| Crystal | Symmetry | Case | Theory | Remark | Result |
|---|---|---|---|---|---|
| 6-cation-layer free-standing (001) slab of C2/m θ-Al2O3 | - | indexed on a 11.8 × 2.9 × 5.6 Å cell, 2×1 cell, with 1 × (O replaced by 2 F) on each face per 34 Å² cell | r²SCAN+rVV10 | not checked against measurements | energy change from the bare film (per O replaced by 2 F, taking up HF and giving off H2O, negative if favorable) -2.800 eV; change in ionisation energy from the bare film (from the bulk band edge, mean of both faces) -1.54 eV |
| H loss from SiH2Cl2* to give SiHCl2* and H* on the Si-terminated (10-12) facet of NbSi2 already carrying 13.7 Si adatoms per nm² | - | 1.53 nm² cell | rev-vdW-DF2 | the layer has a lower arrangement that the search missed; the surface itself rearranges | Si-H distance in the transition state (breaking bond) 1.67 Å; magnitude of the transition state's imaginary frequency (rigid slab) 103 cm-1; net Bader charge on the adsorbate in the transition state -0.34 e; zero-point correction to the forward barrier -0.08 eV |
| a-HfO2/a-InGa3Zn2O8 stack | - | added F atom (bonded to 1 Zn at 2.02 Å and 1 Hf at 2.04 Å with an angle of 122°; 0.5 Å into the amorphous HfO2 from the interface) at an O vacancy with added 2 F (charge +2; 1.5 Å into the amorphous HfO2 from the interface) in a stack | DFT-HSE06 | one small model of the interface; includes a wider rearrangement of the stack | intrinsic-atomic-orbital (IAO) charge of F (ground state) -0.60 e |
| BN | F-43m | Mg on B's site, charge +1, spin 1, about C3v symmetry, nucleus: B with 4 N at 1.56 to 1.57 Å, 2.77 Å from the atom with the most spin, mean of 3 alike | PBEsol on HSE06 geometries | probably depends on the cell's size | isotropic ¹¹B hyperfine coupling a -1.49 MHz; axial ¹¹B hyperfine coupling b (A∥ = a + 2b) 0.17 MHz; quadrupole coupling eQVzz/h of ¹¹B -0.07 MHz; net spin on the atom (in its Voronoi cell) -0.001 electrons |
| amorphous indium zinc oxide with an atomic In:Zn ratio of 5:1 | - | O atom (bonded to 4 In; 3.14 Å from the defect) at an O vacancy with one H 2.3 Å away (charge -1; as H on metal; the missing O was bonded to 1 In and 2 Zn; the metals nearest to the vacant site are Zn at 1.5 Å, Zn at 1.6 Å, In at 1.8 Å, In at 3.0 Å and In at 3.7 Å) | HSE06 on r²SCAN geometries | such values missed their lab check; a learned potential made the glass; it may ionize in a larger cell; metals trap two of the electrons, and in HSE06 such forms are almost never as stable as charge +1 | quadrupole coupling C_Q of ¹⁷O 2.18 MHz |
| hydroxylated monoclinic HfO2(001), with 7.6 bridging OH per nm², then modified (OH replaced by F: 0.9 per nm²) | - | recoil ejection of Hf from the surface, kick along the outward normal to the Hf atom, which has 5 Hf-O and 1 Hf-F bonds to the surface and lies 1.75 Å below the highest atom, 1.06 nm² cell at 0 K | r²SCAN molecular dynamics | not checked against measurements; may be off, as the trajectory didn't conserve energy well; it passes close to another atom | threshold recoil energy (at which the Hf leaves as HfFO(OH)) 17.0 eV |
| wurtzite gallium(III) nitride | P63mc, hexagonal | arsenic substituting for nitrogen next to boron substituting for gallium, charge +4, C1 symmetry, local vibrational mode: the 4th highest of 5 found about its light atoms, in a phonon gap | DFT-r2SCAN | its lab check passed, but had no case like this; further local modes may be missing | harmonic wavenumber 404 cm-1; harmonic wavenumber (¹⁰B in place of ¹¹B at the defect's B) 409 cm-1; harmonic wavenumber (¹⁵N in place of ¹⁴N at an N 1.47 Å from the defect's B) 397 cm-1 |
| Cu2Al3 | P-3m1, trigonal | C at a vacancy of Cu near Cu on Al's site, replacing one 1a Al atom | RPBE + defect scattering theory | not checked against measurements; may depend on the cell's size | residual resistivity in the dilute limit (averaged over directions) 30.6 μΩ cm per at.% |
| bixbyite lanthanum(III) oxide | - | bromine substituting for oxygen, with the pure elements as reservoirs | rev-vdW-DF2 with HSE06 band edges | not converged with the cell's size; not checked against measurements | formation energy with Fermi level in mid gap 3.17 eV; most stable charge with Fermi level in mid gap 1 e |
| antipolar orthorhombic (Pbca) Hf0.5Zr0.5O2 with Gd on 12.5% of the cation sites and compensating vacancies on 3.12% of the O sites | - | clamped to the polar phase's (111) plane at -2% biaxial strain, in its own lowest orientation, one quasi-random Hf14Zr14Gd4O62 cell | r²SCAN+rVV10 | not checked against measurements; 4f levels left out | theoretical band gap (counting any defect levels) 4.32 eV |
| adsorbate-free Ta(110) | - | C atom (in C3H9Si; bonded to 3 H and Si) of reacted SiMe3Cl (split into C3H9Si (on Ta) and Cl (on Ta)), coverage 0.81 per nm² | r²SCAN+rVV10 | other products may be lower | shortest bond length C-H 1.09 Å; longest bond length C-H 1.10 Å; bond length C-Si 1.89 Å; height above the adsorbate-free surface's top heavy atom 3.5 Å |
| a free-standing (112) film of 8 cation layers cut from tetragonal (P42/nmc) ZrO2 | - | indexed on a 3.6 × 3.6 × 5.2 Å cell, with 3 NH3 taken up on each face per 37 Å² cell | one-shot HSE06 on r²SCAN+rVV10 orbitals and geometries | not checked against measurements; the bare film is only metastable; it may have no barrier to the lower form; some molecules are loosely bound and turn easily; sensitive to the arrangement of H; only metastable | change in ionisation energy from the bare film (from the bulk band edge, mean of both faces) -1.59 eV |
| NH2/NH-terminated a-Si3N4 (4.3 NH2 nm⁻², 4.3 NH nm⁻²) | - | etch step (*N)2SiF2 + HF(g) → (*N)SiF3 + *NH (HF breaking the Si-N back bond; once the site has reacted with 1 HF), at the Si that starts bonded to F at 1.59, F at 1.60, N at 1.72 and N at 1.73 Å, whose 1.72 Å bond breaks, 1.16 nm² cell | r²SCAN+rVV10 | one patch of a glass that a learned potential made; one site of one small amorphous model; the surface is metastable, as it has a lower form | highest occupied level of the slab (before the step, relative to vacuum) -5.00 eV; lowest unoccupied level of the slab (before the step, relative to vacuum) -1.09 eV; change in the cell's outward dipole (at the transition state, from the surface before the step) -0.33 e Å; Hirshfeld charge of the reacting N atom (at the transition state) -0.28 e |
| dimethylaminotrimethylsilane adsorbed on the bare (100) surface of TaC | - | coverage 0.78 per nm², intact | r²SCAN+rVV10 | - | deformation energy of the surface 0.13 eV; deformation energy of the adsorbate 0.37 eV; interaction energy of the deformed adsorbate and surface -1.82 eV; nonlocal dispersion term of the adsorption energy -0.72 eV |
| Si(111)–OH (one OH per topmost Si) after F substitution at 5.2 sites per nm² | - | removal of one surface atom as SiF(g), 1.15 nm² cell | HSE06//r²SCAN+rVV10 | not checked against measurements; an upper bound | removal energy (at the easiest site found, with any ligands taken from the surface) 6.05 eV |
| HfSiO4 | I41/amd | La on Hf's site next to a vacancy of O, charge 0, spin 1/2, about Cs symmetry, nucleus: Si with 3 O at 1.61 to 1.62 Å, with the most spin | DD-PBE0 on HSE06 geometries | this charge is never the stable one; the isotropic part lacks core polarization | isotropic ²⁹Si hyperfine coupling a -545 MHz; axial ²⁹Si hyperfine coupling b (A∥ = a + 2b) -44.0 MHz |
| α-cristobalite SiO2(101) slab with single (Q3) silanols at a coverage of 4.9 nm⁻² | - | N atom (in C6H18N3O3Zr; bonded to 2 C and Zr; one of 3 alike) of the adsorbed product of the step O-Zr(NMe2)3* + O3 → O-Zr(NMe2)2(NMeCH2-OOOH)* (earlier: Zr(NMe2)4 binds at O-H and loses NMe2 as HNMe2), coverage 0.61 per nm² | HSE06 ΔSCF on r²SCAN+rVV10 geometries | not checked against measurements; the product may have lower forms | core-level N 1s binding-energy shift (relative to N bonded to 2 C and Zr in gaseous Zr(NMe2)4) 0.51 eV |
| amorphous indium gallium oxide with an atomic In:Ga ratio of 2:1 | - | O atom (of a hydroxyl; neighbours Ga at 1.95 Å (which has 4 O), In at 2.33 Å (6 O), In at 2.34 Å (6 O); H at 0.978 Å; 0.98 Å from the defect) at an O vacancy holding two H (charge +2; as one H on metal and a hydroxyl; the missing O was bonded to 4 In; nearest metals In at 2.1 Å, In at 2.2 Å, In at 2.5 Å, In at 2.6 Å and Ga at 3.6 Å) | LAK ΔSCF on r²SCAN geometries | a learned potential made the glass; without the cell's charged background, about 0.2 eV higher per unit of positive charge | core-level O 1s binding-energy shift (relative to its element's mean in the defect-free film) 2.03 eV |
| aqueous-phase scission of the tungsten–oxygen bond in WO2(OH)-OWO2OH (a molecular model for WO3) by HCl | - | 3 further explicit waters, etchant at 1 mol/L, its parts already together, an alternative to the lowest path found, a path on which the metal first binds the new group | ωB97M-V/SMD//B3LYP-D4 | this method missed its lab check; the metal has fewer neighbors than in many solids, so may react far more easily than its film; the metal may hold too few waters; ωB97M-V's barriers on metals are below measured ones; forms with a further bridge, which can be much lower, were left out | Gibbs energy barrier at 25 °C (largest rise from the reactants or any minimum reached first) 56.2 kJ/mol |
| homogeneous gas-phase protolytic reaction between AlH(CH3)2 and PH3 producing Al(CH3)2(PH2) and H2 | - | - | ωB97X-D3(BJ) | - | Al-P distance (new bond in the first product) 2.32 Å; Al-P Mayer bond order (new bond in the first product) 1.06; Hirshfeld charge on the Al in the first product 0.52 e; H-H distance (new bond in the second product) 0.76 Å; H-H Mayer bond order (new bond in the second product) 1.00 |
| interstitial carbon near the interface of nitridated SiO2 on 4H-polytype SiC(11-20) | - | 2.3 Å into the 4H-SiC from interface 2, bonded to 1 C + 1 N + 1 Si at charge +2, bonded to 4 Si at charge -1 | DFT-HSE06 | one site in one model; the defect moves or rebonds away from this site; this method missed its lab check | isotropic N-14 hyperfine coupling of the atom with the most spin (charge state +1) 31.8 MHz |
| bare β-Ga2O3(010) | - | ligand transfer O* + Htfac → O-H* + tfac* (tfac = trifluoroacetylacetonate), which hands tfac to a top Ga atom (originally bonded to 3 O), 1.37 nm² cell | r²SCAN+rVV10 | the surface is metastable, as it has a lower form | zero-point correction to the adsorption energy before reaction 0.05 eV; zero-point correction to the reaction energy (from the separated reactants to the product) 0.04 eV |
| P42/nmc-phase Hf0.5Zr0.5O2 whose cation sites are 3.12% Ba and whose O sites are 1.56% vacant, the vacancies compensating the dopant | - | clamped to the polar phase's (111) plane at 0% biaxial strain, in its own lowest orientation, one quasi-random Zr16Hf15BaO63 cell | DFT-PBEsol | the same calculation in r2SCAN+rVV10 missed its lab check; the tetragonal cell is distorted, and is tetragonal only on average | energy relative to the polar Pca21 film 36.4 meV per formula unit |
| zb-GaN:Mg,Ge with Mg on 8.33% and Ge on 8.33% of cation sites | - | stress-free, one quasi-random Ga40Mg4Ge4N48 cell | DFT (LDA) | not checked against measurements | energy relative to the wurtzite phase -3.3 meV per formula unit |